{"compound": "Ag8Sn3", "space_group": "C2/m", "system": "119Sn Mössbauer spectrum", "method": "r²SCAN", "mean IS (vs. CaSnO3 or SnO2) [mm/s]": 2.22}
{"compound": "CrSe2", "space_group": "P63/mmc", "method": "r2SCAN+rVV10", "bulk elastic modulus [GPa]": 38}
{"compound": "ScPtCu2", "space_group": "I4/mmm, #139", "method": "r²SCAN", "density of states at the Fermi level [per eV per atom]": 0.40}
{"compound": "Ba8As3PCl4", "space_group": "R-3m, #166", "method": "r2SCAN+rVV10", "E_above_hull [meV per atom]": 1, "cohesive energy per atom [eV atom⁻¹]": 4.26, "density ρ [g cm⁻³]": 4.36}
{"compound": "HoNi2Si2", "space_group": "I4/mmm, #139", "method": "r²SCAN", "L*": 70, "redness (a*)": 8, "b* (CIELAB color)": 4, "CIELAB chroma C*": 9}
{"compound": "PdVS2", "space_group": "R-3m, #166", "method": "r²SCAN", "magnitude of the S quadrupole coupling constant [MHz]": 2.24, "highest nuclear quadrupole resonance frequency of sulfur [MHz]": 1.12}
{"compound": "Ca7Sb3N2", "space_group": "Cmmm, #65", "method": "r²SCAN", "per-atom electron population of the occupied Sb(5s) states": 1.8, "band center ε_5s − EF of occupied Sb states [eV]": -8.49, "per-atom electron population of the occupied Sb(5p) states": 4.7, "band center ε_5p − EF of occupied Sb states [eV]": -1.60, "per-atom electron population of the occupied N(2p) states": 4.9, "band center ε_2p − EF of occupied N states [eV]": -1.46}
{"compound": "Ba3LaAu2Ga6", "space_group": "P6/mmm, #191", "method": "r²SCAN", "interband part of Im ε(ω) at a photon energy of 3 eV": 6.8, "interband part of Im ε(ω) at a photon energy of 5 eV": 8.3}
{"compound": "Rb2KVS4", "space_group": "Pmmn", "method": "r2SCAN+rVV10", "per-atom electron population of the occupied S(3p) states": 4.9, "DOS-weighted average of E − E_VBM over occupied S 3p states [eV]": -1.80}
{"compound": "Tl3PO4", "space_group": "P63, #173", "method": "r²SCAN", "avg. Bader charge (Tl) [e]": 0.74, "avg. Bader charge (P) [e]": 3.84, "avg. Bader charge (O) [e]": -1.51}
{"compound": "Sr2PN3", "space_group": "Cmcm", "method": "r²SCAN", "bandgap pressure coefficient αP [meV/GPa]": 5.2, "calculated band-gap deformation potential dE_g/d ln V [eV]": -0.56, "calculated volume deformation potential of the minimum direct band gap [eV]": -0.71, "inverse volume compressibility [GPa]": 109}
{"compound": "LaYS3", "space_group": "P21/m", "method": "r2SCAN+rVV10 shifted to the HSE06 gap", "refractive index extrapolated to infinite wavelength": 2.49, "high-frequency dielectric constant": 6.18, "RI at 589 nm": 2.66, "birefringence in the long-wavelength limit": 0.067, "Δn at 589 nm": 0.084, "energy at which direct absorption first reaches 1 per micrometre [eV]": 2.63}
{"compound": "Sr3Zn3Bi", "space_group": "P63/m, #176", "method": "r²SCAN", "magnitude of the Bi quadrupole coupling constant [MHz]": 441, "highest nuclear quadrupole resonance frequency of bismuth [MHz]": 73.5}
{"compound": "TlTiO(PO4)", "space_group": "Pna21", "method": "r2SCAN shifted to the HSE06 gap", "a-axis refractive index at 589 nm": 2.06, "refractive index nb at 589 nm": 2.07, "refractive index along the c axis at 589 nm": 2.13}
{"compound": "PtSi2", "space_group": "Fm-3m, #225", "method": "r²SCAN", "DOS at the Fermi level (SOC included) [per eV per atom]": 0.21, "cohesion energy calculated with SO coupling [eV atom⁻¹]": 5.25}
{"compound": "MnFe3Ir12", "space_group": "P4/mmm, #123", "method": "r²SCAN", "DOS at the Fermi level (SOC included) [per eV per atom]": 0.83, "cohesion energy calculated with SO coupling [eV atom⁻¹]": 5.99}